Computed values

Ba2BiCa2SSb in I4mm, tetragonal was studied in LDA (remark: doubtful: it includes the strain energy of another functional's geometry), where its E_f equals -1.4 eV per atom.
Within r²SCAN+D3(BJ), C17H22B10 in P-1, triclinic (under 0.5 GPa pressure) is found to have a min. optical phonon freq. at Γ (imag. as negative) of 47.02 cm-1.
Within r2SCAN, SiO2 in P212121 (+2% biaxial strain in the (010) plane, other dimensions held) is found to have an orientationally averaged effective hole mass (harmonic average) of 1.763 m0.
As2Ga3N in P3m1, trigonal (in the Ga3NP2 lattice) was studied in HSE06, where its electronic density of states near the Fermi level (within about 0.4 eV) equals 0.042 states/eV per atom.
Within r²SCAN+D3(BJ), 1T-Te2Zr in P-3m1, trigonal (-1% uniaxial strain parallel to [11-20]) is found to have a cell volume per atom of 31 Å³ per atom.
Within r²SCAN0, Cl in Fmmm is found to have a theoretical minimum direct energy gap of 4.420 eV.
Sc3CoPt2 in P4/mmm (+1.5% biaxial strain in the (001) plane, other dimensions held) was studied in SCAN (remark: doubtful), where its net magnetic moment μ equals 0.1 μB per atom.
Within r2SCAN, GaMn6Sn in P4/mmm, tetragonal (remark: not the ground state) is found to have an electronic density of states near the Fermi level (within about 0.2 eV) of 1.049 states/eV per atom, an electron spin polarization in an energy window around EF of -56.30 % and a maximum local spin moment of 3.708 μB.